DFT results

With r2SCAN meta-GGA, we obtain for Hf-on-In substitutional defect near the amorphous HfO₂/amorphous In₂O₃ heterointerface (3.0 Å deep in a-In₂O₃, measured from interface 1) (remark: one site in one model; shallow levels aren't counted; includes a wider rearrangement of the stack) a stable charge with the Fermi level at the VBM of amorphous In2O3 of 3 e and a stable charge with the Fermi level at the CBM of amorphous In2O3 of 1 e.